Computed values

Q: What does DFT (PBE) give for ordered Ta0.5Nb0.5Co2 (F-43m)?
A: The enthalpy of formation is -0.2 eV/atom.